Computed values

Q: What does RPBE give for Mo diffusion along the coincidence interface of Rh(111) with O-terminated α-quartz SiO2(0001) (matched at 13:4 surface cells, rotated by 13.9°, SiO2 strained by -1.5% and -1.5%) (remark: the same calculation in r2SCAN missed its lab check; an idealized interface; metastable, as the host can rebuild around the defect; not relaxed in its magnetic state)?
A: The relative energy of the Mo interstitial or interstitialcy, referenced to the most stable Mo state there is 1.34 eV.